DFT results

When Ba3In2Ge3 in Cmcm, orthorhombic is calculated with DFT-r2SCAN, the solar absorptance α_s (opaque) is 52 %, the visible light transmission (VLT) through a 10 nm film is 20 %, the hyperbolic bandwidth is 0.00 eV and the mean imaginary dielectric constant ε₂ due to interband transitions at wavelengths of 800 to 2500 nm is 15. We ran DFT-r2SCAN on chalcopyrite TlCuSe2 and found that its solar absorptance α_s (opaque) is 63 %, its visible light transmission (VLT) through a 10 nm film is 52 %, its hyperbolic bandwidth is 0.00 eV and its mean imaginary dielectric constant ε₂ due to interband transitions at wavelengths of 800 to 2500 nm is 15. When SnGe in P63mc, hexagonal is calculated with DFT-r2SCAN, the solar absorptance α_s (opaque) is 55 %, the visible light transmission (VLT) through a 10 nm film is 23 %, the hyperbolic bandwidth is 0.00 eV and the mean imaginary dielectric constant ε₂ due to interband transitions at wavelengths of 800 to 2500 nm is 3.8. We ran DFT-r2SCAN on half-Heusler HoAuPb and found that its solar absorptance α_s (opaque) is 47 %, its visible light transmission (VLT) through a 10 nm film is 15 % and its mean imaginary dielectric constant ε₂ due to interband transitions at wavelengths of 800 to 2500 nm is 14. We ran DFT-r2SCAN on Ag2RuO4 in C2/m, monoclinic and found that its solar absorptance α_s (opaque) is 56 %, its visible light transmission (VLT) through a 10 nm film is 41 %, its hyperbolic bandwidth is 0.00 eV and its mean imaginary dielectric constant ε₂ due to interband transitions at wavelengths of 800 to 2500 nm is 23. We ran DFT-r2SCAN on Sr7Sn3N2 in Cmmm and found that its solar absorptance α_s (opaque) is 62 %, its visible light transmission (VLT) through a 10 nm film is 39 %, its hyperbolic bandwidth is 0.00 eV and its mean imaginary dielectric constant ε₂ due to interband transitions at wavelengths of 800 to 2500 nm is 7.5. When EuTiO3 in Pm-3m, cubic is calculated with DFT-r2SCAN, the solar absorptance α_s (opaque) is 80 %, the visible light transmission (VLT) through a 10 nm film is 90 % and the mean imaginary dielectric constant ε₂ due to interband transitions at wavelengths of 800 to 2500 nm is 8.7. When CuIn2SbO6 in R3, rhombohedral is calculated with DFT-r2SCAN, the solar absorptance α_s (opaque) is 88 %, the visible light transmission (VLT) through a 10 nm film is 90 %, the hyperbolic bandwidth is 0.00 eV and the mean imaginary dielectric constant ε₂ due to interband transitions at wavelengths of 800 to 2500 nm is 2.4. We ran DFT-r2SCAN on MoIrP in Pnma, orthorhombic and found that its solar absorptance α_s (opaque) is 44 %, its visible light transmission (VLT) through a 10 nm film is 15 %, its hyperbolic bandwidth is 0.00 eV and its mean imaginary dielectric constant ε₂ due to interband transitions at wavelengths of 800 to 2500 nm is 24. We ran DFT-r2SCAN on LuCu6O8 in Fm-3m and found that its solar absorptance α_s (opaque) is 74 %, its visible light transmission (VLT) through a 10 nm film is 67 % and its mean imaginary dielectric constant ε₂ due to interband transitions at wavelengths of 800 to 2500 nm is 8.1. When SrAlSb in Pnma, orthorhombic is calculated with r2SCAN+rVV10, the solar absorptance α_s (opaque) is 58 %, the visible light transmission (VLT) through a 10 nm film is 24 %, the hyperbolic bandwidth is 0.06 eV and the mean imaginary dielectric constant ε₂ due to interband transitions at wavelengths of 800 to 2500 nm is 4.4. When K2SrZnBi2 in Pmc21 is calculated with r2SCAN+rVV10, the solar absorptance α_s (opaque) is 62 %, the visible light transmission (VLT) through a 10 nm film is 29 %, the hyperbolic bandwidth is 0.00 eV and the mean imaginary dielectric constant ε₂ due to interband transitions at wavelengths of 800 to 2500 nm is 3.4.